Simulation summary

At the spin-polarised G0W0 from HSE06 (with r²SCAN+U's spin-orbit coupling added) level, Sr2CuF6 (space group Cmce) (start: HSE06) shows a QP band gap Eg (G0W0/HSE06, with SOC) of 6.68 eV, a CBM spin splitting (G0W0+SOC, HSE06 starting point) of 1.55 eV and an energy of the lowest unoccupied d state above the CBM (G0W0 on HSE06, with SOC) of 0.00 eV.
According to spin-polarised G0W0 from HSE06 (with PBEsol+U's spin-orbit coupling added), Ti2VO4 (space group #12) (start: HSE06) has a QP band gap Eg (G0W0/HSE06, with SOC) of 2.36 eV, a CBM spin splitting (G0W0+SOC, HSE06 starting point) of 0.00 eV and an energy of the lowest unoccupied d state above the CBM (G0W0 on HSE06, with SOC) of 0.00 eV.
According to spin-polarised G0W0 from HSE06 (with PBEsol+U's spin-orbit coupling added), ZnMo2O4 (space group Fd-3m) (start: HSE06) has a QP band gap Eg (G0W0/HSE06, with SOC) of 2.78 eV, a CBM spin splitting (G0W0+SOC, HSE06 starting point) of 0.00 eV and an energy of the lowest unoccupied d state above the CBM (G0W0 on HSE06, with SOC) of 0.02 eV.
At the spin-polarised G0W0 from HSE06 (with r²SCAN+U's spin-orbit coupling added) level, AlVO3 (space group #148) (start: HSE06) shows a QP band gap Eg (G0W0/HSE06, with SOC) of 3.43 eV, a CBM spin splitting (G0W0+SOC, HSE06 starting point) of 0.00 eV and an energy of the lowest unoccupied d state above the CBM (G0W0 on HSE06, with SOC) of 0.00 eV.
According to spin-polarised G0W0 from HSE06 (with r²SCAN+U's spin-orbit coupling added), Al3CrO6 (space group #146) (start: HSE06) has a QP band gap Eg (G0W0/HSE06, with SOC) of 6.77 eV, a CBM spin splitting (G0W0+SOC, HSE06 starting point) of 0.07 eV and an energy of the lowest unoccupied d state above the CBM (G0W0 on HSE06, with SOC) of 0.00 eV.